Compound	Space group	System	measured	Functional	Remark	Result
tetragonal Hf$_{2}$O$_{8}$SiZr	I-4m2	-	-	DFT-PBEsol	-	E$_{f}$ -3.2 eV atom⁻¹
rock-salt GeSe	Fm-3m	-	GeSe (Pnma): formation enthalpy -50.3 kJ/mol (298.15 K, fluorine combustion calorimetry)	DFT-PBE	-	E$_{f}$ -0.3 eV atom⁻¹
PtAl	R-3m	-	-	PET-OMat-S (machine-learned potential)	-	bulk modulus B 163 GPa
cubic AuPt	Pm-3m	-	-	optB88-vdW	-	E$_{f}$ 0.1 eV atom⁻¹
trigonal C$_{3}$TaVW	P3m1	-	-	PET-OMAD-S (machine-learned potential)	-	E$_{f}$ -0.3 eV atom⁻¹
tetragonal ordered Ge$_{0.5}$Si$_{0.5}$O$_{2}$	I-4m2	-	-	DFT-PBE	-	m$_{e}$* 0.36 mₑ
MoMnCdAl9	P-6m2	-	-	PET-OMat-S (machine-learned potential)	-	volume per atom 17 Å³ per atom
hexagonal C$_{2}$SiTi	P6$_{3}$mc	-	-	DFT-PBE	-	E$_{f}$ -0.1 eV atom⁻¹
trigonal ordered Mg$_{0.5}$Zn$_{0.5}$O	P3m1	-	-	DFT-PBE	-	unit-cell parameter a 3.298 Å; unit-cell parameter c 10.44 Å; D$_{calc}$ 4.112 g/cm³; mean nearest-neighbour (NN) spacing 1.996 Å
cubic copper nitride	-	-1.2% strain applied along the [001] axis	-	AM05	-	total energy per atom referenced to zero strain 1.540 meV per atom; σ (uniaxial, tension positive) -3.215 GPa
orthorhombic ordered In$_{0.75}$Ga$_{0.25}$P	Pmm2	under biaxial strain of +3% in the (001) plane, other dimensions fixed	-	DFT-r2SCAN	-	m$_{e}$* 0.07 mₑ
monoclinic ordered HgS$_{0.5}$Se$_{0.5}$	Cm	biaxial ε$_{∥}$ = +1.2%, (001) plane	-	DFT (LDA)	-	total energy per atom referenced to zero strain 1.477 meV per atom; direction-averaged in-plane stress σ$_{ip}$ (positive for tension) 0.747 GPa
orthorhombic Ba$_{3}$O$_{9}$Ti$_{2}$Zr	Amm2	-	-	DFT-PBEsol	doubtful	harmonic average of the effective mass of holes over crystal directions 1.390 mₑ
orthorhombic ordered Sn$_{0.5}$Si$_{0.5}$O$_{2}$	Cmmm	under +2.25% shear between [001] and [010]	-	DFT-r2SCAN	-	frequency of the lowest Γ-point optical mode (negative values denote imaginary frequencies) 150.4 cm⁻¹; ε$_{∞}$ (isotropic average) 3.744; zero-frequency electronic refractive index (directional average) 1.935
rock-salt cadmium oxide	-	-	-	vdW-DF-cx	doubtful	N(E) within ~0.2 eV of E$_{F}$ 0.042 states/eV per atom
trigonal Au$_{3}$Cu$_{5}$Sb$_{8}$	P-3m1	-	-	SevenNet-0 (machine-learned potential)	-	E$_{f}$ 0.0 eV atom⁻¹